{"compound": "cubic PtCu3Al4", "space_group": "Im-3m, cubic", "method": "PBEsol", "DOS near E_F (about ±0.2 eV) [states/eV per atom]": 0.209}
{"compound": "rhombohedral Rh3Cu2", "space_group": "R-3m, rhombohedral", "method": "WC", "DOS near E_F (about ±0.2 eV) [states/eV per atom]": 1.075}
{"compound": "tetragonal Sc3Au2Zn", "space_group": "P4/mmm, tetragonal", "method": "PBEsol", "DOS near E_F (about ±0.2 eV) [states/eV per atom]": 0.783, "shear modulus (VRH average) [GPa]": 41.35, "VRH-averaged elastic modulus E [GPa]": 109.5, "second-order elastic constant C11 [GPa]": 137.4, "second-order elastic constant C12 [GPa]": 87.39, "second-order elastic constant C13 [GPa]": 89.42}
{"compound": "cubic Mn6FeInO2", "space_group": "Fm-3m, cubic", "system": "-3.6% biaxial (001) strain at constant perpendicular cell length", "method": "r2SCAN", "DOS near E_F (about ±0.2 eV) [states/eV per atom]": 0.500, "max. atomic spin moment m_s [μ_B]": 3.582, "average in-plane normal stress (+ tensile, − compressive) [GPa]": -7.113}
{"compound": "rhombohedral MnTe2", "space_group": "R-3m, rhombohedral", "system": "-2.4% (0001) biaxial strain", "measured": "unstrained MnTe2 (cubic, Pa-3): ordered moment 5 μB (for Mn, 4.2 K)", "method": "HSE06", "DOS near E_F (about ±0.2 eV) [states/eV per atom]": 0.318, "spin polarisation in the vicinity of the Fermi level [%]": 67.18, "max. atomic spin moment m_s [μ_B]": 3.838}
{"compound": "tetragonal CuAl8", "space_group": "I4/mmm, tetragonal", "system": "+2% (001) biaxial strain", "method": "HSE06", "DOS near E_F (about ±0.2 eV) [states/eV per atom]": 0.300, "average in-plane normal stress (+ tensile, − compressive) [GPa]": 3.161}
{"compound": "hexagonal Pt2Sn", "space_group": "P6_3/mmc, hexagonal", "method": "HLE17", "DOS near E_F (about ±0.2 eV) [states/eV per atom]": 0.412}
{"compound": "orthorhombic MgLa3S", "space_group": "Pmmm, orthorhombic", "method": "PBEsol", "DOS near E_F (about ±0.2 eV) [states/eV per atom]": 0.990, "shear modulus (VRH average) [GPa]": 16.20, "VRH-averaged elastic modulus E [GPa]": 41.50, "Poisson's ratio from the Hill-averaged bulk and shear moduli": 0.281, "longitudinal sound speed in the polycrystalline material [km s⁻¹]": 3.263, "transverse acoustic velocity v_T in polycrystalline form [km s⁻¹]": 1.802}
{"compound": "VNi2Al", "space_group": "Fm-3m", "method": "r2SCAN", "DOS near E_F (about ±0.2 eV) [states/eV per atom]": 0.820, "Fermi velocity averaged over the Fermi surface [10⁵ m/s]": 2.575, "shear modulus (VRH average) [GPa]": 65.89, "VRH-averaged elastic modulus E [GPa]": 178.1, "second-order elastic constant C11 [GPa]": 233.9, "second-order elastic constant C12 [GPa]": 182.8}
{"compound": "RbRuO3", "space_group": "R-3m", "system": "on the lattice of KRuO3", "method": "r2SCAN", "DOS near E_F (about ±0.2 eV) [states/eV per atom]": 0.478}
{"compound": "tetragonal MgZr4Co5", "space_group": "P4/mmm, tetragonal", "system": "in the unit cell of MgTi4Co5", "method": "r2SCAN", "remark": "doubtful", "DOS near E_F (about ±0.2 eV) [states/eV per atom]": 0.842}
{"compound": "tetragonal La2Ir3GaSi4", "space_group": "P-4m2, tetragonal", "system": "at a pressure of 1.5 GPa", "method": "r2SCAN", "DOS near E_F (about ±0.2 eV) [states/eV per atom]": 0.583}
{"compound": "monoclinic CrPd6Au2", "space_group": "C2/m, monoclinic", "method": "PBEsol", "DOS near E_F (about ±0.2 eV) [states/eV per atom]": 1.248, "spin polarisation in the vicinity of the Fermi level [%]": 42.82, "max. atomic spin moment m_s [μ_B]": 2.945}
{"compound": "orthorhombic Zr2Si3Ge", "space_group": "Amm2, orthorhombic", "method": "AM05", "DOS near E_F (about ±0.2 eV) [states/eV per atom]": 0.251}
{"compound": "rhombohedral Eu2PBr", "space_group": "R-3m, rhombohedral", "system": "uniaxial [11-20] strain of +1%", "method": "PBEsol", "remark": "doubtful: the average over energy may be far from the value at the Fermi level itself, and can even change the other way", "DOS near E_F (about ±0.2 eV) [states/eV per atom]": 2.585}
{"compound": "monoclinic V2ReS6", "space_group": "Cm, monoclinic", "system": "uniaxial [010] strain of -0.75%", "method": "rVV10", "DOS near E_F (about ±0.2 eV) [states/eV per atom]": 0.467, "total energy per atom referenced to zero strain [meV per atom]": 0.582, "uniaxial stress (tension positive) [GPa]": -1.363}
{"compound": "Cr3Si", "space_group": "Pm-3n", "system": "+2% biaxial strain in the (001) plane", "method": "PBEsol", "DOS near E_F (about ±0.2 eV) [states/eV per atom]": 0.716, "total energy per atom referenced to zero strain [meV per atom]": 14.29, "average in-plane normal stress (+ tensile, − compressive) [GPa]": 10.55}
{"compound": "tetragonal IrPtAg2Al4", "space_group": "P4mm, tetragonal", "method": "PBEsol", "DOS near E_F (about ±0.2 eV) [states/eV per atom]": 0.298, "shear modulus (VRH average) [GPa]": 42.03, "VRH-averaged elastic modulus E [GPa]": 114.7, "second-order elastic constant C11 [GPa]": 220.2, "second-order elastic constant C12 [GPa]": 101.0, "second-order elastic constant C13 [GPa]": 124.6}
{"compound": "tetragonal Cu2CoAl3", "space_group": "P4/mmm, tetragonal", "method": "PBEsol", "DOS near E_F (about ±0.2 eV) [states/eV per atom]": 0.360, "spin polarisation in the vicinity of the Fermi level [%]": -15.50, "max. atomic spin moment m_s [μ_B]": 0.417}
{"compound": "tetragonal Mg2FeIr4Ge3", "space_group": "P-4m2, tetragonal", "method": "PBEsol+SOC", "DOS near E_F (about ±0.2 eV) [states/eV per atom]": 0.515, "max. atomic spin moment m_s [μ_B]": 2.674, "maximum absolute m_orb over all atomic sites [μ_B]": 0.114}
{"compound": "Ge3Si4C3", "space_group": "Cm", "system": "at 12 GPa", "method": "PBEsol", "remark": "doubtful: the k-mesh, or the interpolation on it, may be too coarse", "DOS near E_F (about ±0.2 eV) [states/eV per atom]": 0.123}
{"compound": "monoclinic AuPt5", "space_group": "C2/m, monoclinic", "system": "at a pressure of 16 GPa", "method": "PBEsol", "DOS near E_F (about ±0.2 eV) [states/eV per atom]": 1.386, "shear modulus (VRH average) [GPa]": 78.63, "VRH-averaged elastic modulus E [GPa]": 219.5, "Poisson's ratio from the Hill-averaged bulk and shear moduli": 0.396, "longitudinal sound speed in the polycrystalline material [km s⁻¹]": 4.519, "transverse acoustic velocity v_T in polycrystalline form [km s⁻¹]": 1.878}
{"compound": "NbMn2S6", "space_group": "C2/m", "method": "rVV10", "DOS near E_F (about ±0.2 eV) [states/eV per atom]": 0.416, "spin polarisation in the vicinity of the Fermi level [%]": -75.74, "shear modulus (VRH average) [GPa]": 26.23, "VRH-averaged elastic modulus E [GPa]": 65.27, "max. atomic spin moment m_s [μ_B]": 2.562, "Poisson's ratio from the Hill-averaged bulk and shear moduli": 0.244}
{"compound": "Nb2MoN3", "space_group": "I4/mmm", "method": "BLYP", "DOS near E_F (about ±0.2 eV) [states/eV per atom]": 0.569}
{"compound": "Pd4AuCuSn2", "space_group": "Pmmm", "system": "-3% biaxial strain in the (001) plane", "method": "HSE06", "DOS near E_F (about ±0.2 eV) [states/eV per atom]": 0.411, "total energy per atom referenced to zero strain [meV per atom]": 18.46, "average in-plane normal stress (+ tensile, − compressive) [GPa]": -6.538}
{"compound": "orthorhombic PtAu4", "space_group": "Immm, orthorhombic", "method": "HSE06", "DOS near E_F (about ±0.2 eV) [states/eV per atom]": 0.282}
{"compound": "cubic HfPd7", "space_group": "Fm-3m, cubic", "system": "at a pressure of 1.5 GPa", "method": "HSE06", "DOS near E_F (about ±0.2 eV) [states/eV per atom]": 0.342}
{"compound": "orthorhombic SrIrNi", "space_group": "Imma, orthorhombic", "method": "LDA", "DOS near E_F (about ±0.2 eV) [states/eV per atom]": 0.756}
{"compound": "hexagonal MgYAu2", "space_group": "P6_3/mmc, hexagonal", "method": "HSE06", "DOS near E_F (about ±0.2 eV) [states/eV per atom]": 0.538, "shear modulus (VRH average) [GPa]": 32.75, "VRH-averaged elastic modulus E [GPa]": 87.57, "second-order elastic constant C11 [GPa]": 132.2, "second-order elastic constant C12 [GPa]": 74.53, "second-order elastic constant C13 [GPa]": 59.39}
{"compound": "hexagonal CrMoC2", "space_group": "P-6m2, hexagonal", "method": "PBEsol", "DOS near E_F (about ±0.2 eV) [states/eV per atom]": 0.264, "Fermi velocity averaged over the Fermi surface [10⁵ m/s]": 4.306, "shear modulus (VRH average) [GPa]": 247.6, "VRH-averaged elastic modulus E [GPa]": 605.7, "second-order elastic constant C11 [GPa]": 625.6, "second-order elastic constant C12 [GPa]": 214.9}
{"compound": "Rh2CoNiAl4", "space_group": "R-3m", "method": "r2SCAN", "DOS near E_F (about ±0.2 eV) [states/eV per atom]": 0.656}
{"compound": "tetragonal CrCuAl", "space_group": "I4mm, tetragonal", "method": "PBEsol", "remark": "not the ground state; doubtful", "DOS near E_F (about ±0.2 eV) [states/eV per atom]": 0.786, "Fermi velocity averaged over the Fermi surface [10⁵ m/s]": 2.549, "second-order elastic constant C11 [GPa]": 319.8, "second-order elastic constant C12 [GPa]": 57.19, "second-order elastic constant C13 [GPa]": 134.4, "second-order elastic constant C33 [GPa]": 234.9}